First-principles data

HfCu2S3 (C2/m, no. 12) by r2SCAN meta-GGA → shear modulus of elasticity 23.3 GPa, E-modulus 61.1 GPa, Poisson's ratio σ 0.31, volumetric mass density 5.98 g/cm³, inverse volume compressibility 45.2 GPa, AU 2.5
CrSn3Br2Cl6 (C2/m) by r2SCAN+U+rVV10 → ΔHf -1.03 eV per atom
PdIrV2 (P4/mmm, no. 123) by r2SCAN meta-GGA → cell volume per atom 14.0 Å³/atom
ZrNiAl (P-62m) by r2SCAN meta-GGA → real permittivity ε′ at 633 nm 0.07, imaginary part of the dielectric constant at a wavelength of 633 nm 29
Sn3FeY3 (C2/m, no. 12) by r2SCAN meta-GGA → cell volume per atom 25.2 Å³/atom
Ir5Cr2Mo (Fmm2, no. 42) by r2SCAN meta-GGA → bulk modulus K 294 GPa
La8Sb4Te3 (C2/m, no. 12), 121Sb nuclear gamma resonance (NGR) spectrum by r2SCAN+rVV10 → mean isomer shift δ with respect to InSb 1.12 mm/s
C10H8B2N4F4 (C2/m, no. 12) by r2SCAN+rVV10 → average QTAIM atomic volume of C 9.9 Å3, average QTAIM atomic volume of H 6.0 Å3, average QTAIM atomic volume of B 1.2 Å3, average QTAIM atomic volume of N 11.6 Å3, average QTAIM atomic volume of F 16.6 Å3